{"formula": "Al3AsSb2", "sg": "I-4m2", "xc": "PET-OMat-S (machine-learned potential)", "mean atomic volume [Å³/atom]": 27.9}
{"formula": "L10 AlTi", "xc": "r2SCAN", "electron-phonon resistivity at 300 K [μΩ·cm]": 17.1, "experimental value": "AlTi (phase not stated): resistivity = 48.5 μΩ cm (fused sample)"}
{"formula": "fcc Li", "xc": "r2SCAN", "λ_e-ph": 0.370, "mean free path l_e of conduction electrons at 300 K [nm]": 11.90, "experimental value": "Li (phase not stated): electron–phonon coupling constant = 0.25 (point-contact (transport-like) lambda, free-electron model, point-contact spectroscopy)"}
{"formula": "Al3NiRhIr", "sg": "P4mm", "xc": "PBEsol", "mean density of states in a window of roughly ±0.2 eV centred on E_F [states/eV per atom]": 0.422, "Hill shear modulus [GPa]": 88.96, "VRH Young's modulus [GPa]": 233.8, "elastic constant C11 [GPa]": 304.9, "elastic constant C12 [GPa]": 146.6, "elastic constant C13 [GPa]": 183.4}